Crystal & Space group & System & Method & Remark & E$_g$ (r2SCAN+U, 4f electrons included) [eV] \\
\hline
Gd$_2$Li$_6$N$_6$U & P-31m & U: 5, valence: 3 & r2SCAN+U, with Gd³⁺ and U = 5 eV & with that U on Gd alone & 1.24 \\